| Compound | Space group | Method | Computed energy band gap [eV] |
|---|---|---|---|
| monoclinic Mo5NbW2 | C2/m | OFR2 | 0.0 |